First-principles data

compound & symmetry & case & lab value & functional & remark & result \\
\hline
Sc2Ti3Si4 (scandium titanium silicide) & P2_1/c, no. 14 & (001) facet & - & RPBE & - & adsorption energy of CO calculated with the RPBE functional -2.64 eV \\
Sr3Cu8Sn4 intermetallic & P6_3mc, no. 186 & - & - & r²SCAN & - & elastic shear modulus 35 GPa; E-modulus 89 GPa \\
MgHfO3 (magnesium hafnium oxide) & R-3, no. 148 & - & - & DD-r2SCANH with spin-orbit coupling & - & DD-r²SCANH direct–fundamental gap difference Eg,dir − Eg 0.04 eV \\
Ca2TiO4 (calcium titanium oxide) & Pbam, no. 55 & - & - & HSE & - & calculated energy gap 4.4 eV \\
Nb3Te2 (niobium telluride) & I4/mmm, no. 139 & - & - & vdW-DF3-opt2 & - & volume 22 Å³/atom \\
CaAl2Ge2 (calcium aluminum germanide) & P-3m1, no. 164 & - & - & r²SCAN & - & crystallographic density Dx 3.69 g/cm³; signed distance to the hull of all other phases (positive above) -121 meV/atom; DOS at EF 0.05 per eV per atom \\
Pm3Al intermetallic & P6_3/mmc, no. 194 & - & - & r²SCAN & - & formation energy per atom -0.2 eV per atom \\
SrPd6Al4 intermetallic & P-6m2, no. 187 & - & - & r²SCAN & - & elastic shear modulus 50 GPa; E-modulus 134 GPa \\
CuGa2Te4 (copper gallium telluride) & I-42m, no. 121 & - & - & r2SCAN+rVV10 & - & formation energy per atom -0.3 eV per atom \\
Sr2Sb2O7 weberite & - & start: r²SCAN & band gap = 4.0 eV (weberite) & GW (G₀W₀@r2SCAN) & - & calculated energy gap 4.0 eV \\
V6CoPd intermetallic & Pm-3, no. 200 & - & - & r²SCAN & - & bulk elastic modulus 211 GPa \\
HgIn2Se3 (mercury indium selenide) & C2/m, no. 12 & - & - & r2SCAN+rVV10 & - & bulk elastic modulus 18 GPa \\
Cd5OS4 & Cmc2_1, no. 36 & (110) facet & - & HSE06, as a correction to r2SCAN+rVV10 & about 0.4 eV more on a face of like energy & HSE06 ionisation potential (IP) for the lowest-energy facet 6.49 eV; HSE06 electron affinity 4.94 eV \\
delafossite AgFeO2 & R-3m, no. 166 & - & - & r2SCANh & - & formation energy per atom -1.2 eV per atom \\
Y3Rh2Si3 (yttrium rhodium silicide) & Cmcm, no. 63 & temperature: 1200 & - & PET-MAD & - & max(αa, αb, αc) − min(αa, αb, αc) for 300–1200 K (MD, universal ML potential) 14.4 ×10⁻⁶ K⁻¹ \\
Rb24Pb7MnF48 (rubidium lead manganese fluoride) & P-1, no. 2 & - & - & r²SCAN & - & volume 20 Å³/atom \\